Q: What does r2SCAN give for hexagonal CaZnAl (P$\bar{6}$2m)?
A: The mean atomic volume is 21.2 Å³ per atom.

Q: What does PBEsol give for tetragonal BaHN (I4mm) (remark: doubtful)?
A: The CBM effective mass is 0.43 m0.

Task: estimate the BEEF-vdW result for 1T-HfS2 (P-3m1) (-4.5% uniaxial strain along [11-20], other dimensions held).
Answer: energy relative to the unstrained structure 22.29 meV/atom and uniaxial stress (+ tensile, − compressive) -6.756 GPa

Task: estimate the LDA result for tetragonal SnSi$_3$ (P$\bar{4}$m2) (under uniaxial strain of -1.5% in the [100] direction).
Answer: energy relative to the unstrained structure 2.117 meV/atom and uniaxial stress (+ tensile, − compressive) -1.921 GPa

Q: What does HSE06 give for tetragonal MgZn$_8$ (I4/mmm)?
A: The mean atomic volume is 15.8 Å³ per atom.

Q: What does PBEsol give for trigonal MgZnO$_2$ (P3m1) (m/n superlattice, m = 2, n = 2)?
A: The mean atomic volume is 11.9 Å³ per atom.

Task: estimate the PET-OMAD-S (machine-learned potential) result for rhombohedral BaCdO$_2$ (R$\bar{3}$m).
Answer: Hill-averaged shear modulus G$_H$ 20.64 GPa, isotropic Young's modulus in the Voigt–Reuss–Hill (VRH) scheme 57.73 GPa, C$_{11}$ 126.3 GPa, C$_{12}$ 91.96 GPa, C$_{13}$ 66.38 GPa and C$_{33}$ 149.4 GPa

Q: What does PET-OMat-S (machine-learned potential) give for ScRuNiAl (F-43m)?
A: The bulk elastic modulus is 152 GPa.

Q: What does r2SCAN give for ZnAl2Se4 (I-42m) (+2% biaxial strain in the (110) plane, other dimensions held)?
A: The energy relative to the unstrained structure is 6.673 meV/atom and the average in-plane stress (σ$_{xx}$ + σ$_{yy}$)/2 (tensile > 0) is 2.130 GPa.

Q: What does AM05 give for hexagonal Zr$_4$AsN$_2$S (P$\bar{6}$m2)?
A: The N(E) within ~0.2 eV of E$_F$ is 0.387 states/eV per atom.

Task: estimate the r2SCAN result for monoclinic La$_6$As$_2$SbBi$_3$ (C2/m).
Answer: mean atomic volume 34.2 Å³ per atom

Task: estimate the r2SCAN result for TiTaMnPt (F-43m).
Answer: density 13.22 g/cm³, average nearest-neighbor distance 2.693 angstrom, a-axis lattice constant 6.220 angstrom and average of the 8 shortest interatomic distances from the Pt site 2.693 angstrom

Task: estimate the r2SCAN result for CrB-type YSi (+3% biaxial strain in (100), no Poisson relaxation).
Answer: average nearest-neighbor distance 2.783 angstrom, minimum first-shell distance around Si 2.567 angstrom and longest center-to-vertex distance in the Si coordination polyhedron 2.567 angstrom

Q: What does PBEsol give for triclinic LiCaBO$_3$ (P$\bar{1}$)?
A: The CBM effective mass is 0.56 m0.

Q: What does r2SCAN give for Hf3Ru2Cu (P4/mmm)?
A: The calculated electronic band gap is 0.00 eV.

Q: What does GW (G0W0@r2SCAN) give for monoclinic YInCu$_2$O$_4$ (P2/m)?
A: The calculated electronic band gap is 2.53 eV.